Calculations on YCu in Pm-3m (at 1 GPa) with PBEsol yield a volume of 19.8 Å³ per atom.
With rigid-ion Morse (force field), we obtain for Mg2ZnO3 in #71 (+4.5% biaxial strain in the (001) plane) an energy relative to the unstrained cell of 38.28 meV/atom and a mean in-plane stress, positive in tension of 13.65 GPa.